Calculated properties

With learned potential, on a structure that it relaxed and DFT didn't, we obtain for the (001) surface of Mn3Bi (space group Pmmn) (slab: large) a MLIP adsorption energy of H (MLIP-relaxed structure, no DFT relaxation) of 0.16 eV, a MLIP adsorption energy of S (MLIP-relaxed structure, no DFT relaxation) of 0.47 eV and a ΔΔE_ads(H − S) with both relaxation and energies from a machine-learning interatomic potential and no DFT relaxation of -0.31 eV.

With learned potential, on a structure that it relaxed and DFT didn't, we obtain for a (1 1 0) slab of Pd16 Ta5 Ti7 (space group #123) a MLIP adsorption energy of H (MLIP-relaxed structure, no DFT relaxation) of -1.11 eV.

With learned potential, on a structure that it relaxed and DFT didn't, we obtain for a (1 0 0) slab of C2 N1 Nb4 (space group #139) a MLIP adsorption energy of H (MLIP-relaxed structure, no DFT relaxation) of -0.71 eV, a MLIP adsorption energy of N (MLIP-relaxed structure, no DFT relaxation) of -2.82 eV and a ΔΔE_ads(H − N) with both relaxation and energies from a machine-learning interatomic potential and no DFT relaxation of 2.11 eV.

With learned potential, on a structure that it relaxed and DFT didn't, we obtain for a (0 0 1) slab of Ru2 Sc2 Zn2 Zr1 (space group #139) (slab: large) a MLIP adsorption energy of H (MLIP-relaxed structure, no DFT relaxation) of -0.51 eV, an E_ads of CO (MLIP energy and geometry, no DFT relaxation) of -2.78 eV and a machine-learning force field (MLFF) ΔE_ads(H) − ΔE_ads(CO) after MLFF relaxation with no DFT refinement of 2.27 eV.